aluminium nitride, complex formed by a Li-for-Al substitution and a S-for-N substitution (Li$_{\mathrm{Al}}$–S$_{\mathrm{N}}$), charge 0, spin 1/2, about Cs symmetry, nucleus: Al with 4 N at 1.87 to 1.90 Å, 1.9 Å from the atom with the most spin, mean of 2 alike | r2SCAN on HSE06 geometries | quadrupole coupling eQVzz/h of ²⁷Al 5.20 MHz | net spin on the atom (in its Voronoi cell) -0.004 electrons
gas-phase silylation W((CH3)3CN)2(N(CH3)2)2 + Si2H6 → W((CH3)3CN)2(N(CH3)2)(SiH3) + SiH3N(CH3)2 | ωB97X-D3(BJ) | W-Si distance (new bond in the first product) 2.54 Å | W-Si Mayer bond order (new bond in the first product) 1.00 | Hirshfeld charge on the W in the first product 0.50 e | Si-N distance (new bond in the second product) 1.72 Å | Si-N Mayer bond order (new bond in the second product) 1.11 | Hirshfeld charge on the Si in the second product 0.34 e
overall reaction TiBr$_{4}$(g) + 6 SiH$_{2}$I$_{2}$(g) = TiSi$_{2}$(s) + 4 SiBrI$_{3}$(g) + 6 H$_{2}$(g) | rev-vdW-DF2 (remark: this method missed its lab check, putting depositions too far uphill) | electronic reaction energy -0.14 eV | reaction free energy with each gas at 1 bar (200 °C) -1.35 eV | reaction free energy with each gas at 1 bar (300 °C) -1.56 eV | reaction free energy with each gas at 1 bar (400 °C) -1.79 eV
amorphous GeO2, reaction Ge-O + NH3 → Ge-NH2 + H-O of one molecule with one Ge-O bond, at one 1.76 Å bond picked as typical, with the attacked Ge bonded to O at 1.74, O at 1.75, O at 1.76 and O at 1.77 Å, and the leaving O to 2 Ge at an angle of 126° to the bond | r2SCAN+rVV10 (remark: barely checked against measurements; a learned potential made the glass; other bonds change too; probably about 0.2 eV too low, to judge by coupled cluster on molecules; the highest of 2 saddles; includes the molecule's move from another atom, where it may react more easily; the attacked bond doesn't fully break; a higher saddle may lie on the way) | activation barrier (from the molecule's lowest state beside the bond) 1.78 eV